Simulation summary

| formula | symmetry | system | theory | theoretical energy gap [eV] | observed |
|---|---|---|---|---|---|
| MgHg4STe4 | I-4m2, No. 119 | (100)-oriented surface, 4.5 Å film | r2SCAN+D3(BJ)-ATM | 1.10 | - |
| ordered Al0.5In0.5N | P4/mmm, No. 123 | - | HSE12 | 2.81 | Al0.5In0.5N (alloy, wurtzite, P63mc): optical gap = 2.56 eV (film, sputtered on sapphire, degenerate n-type 10^20-10^21 cm-3, Burstein-Moss shifted) |